Calculated properties

[DFT-r2SCAN] SiO2 (I-42d), carbon in an interstitial position: change in the cell's net magnetic moment due to a single carbon interstitial = 0.00 μB
[DFT-r2SCAN] Cu3Pt5 (R-3m), carbon in an interstitial position: change in the cell's net magnetic moment due to a single carbon interstitial = 0.00 μB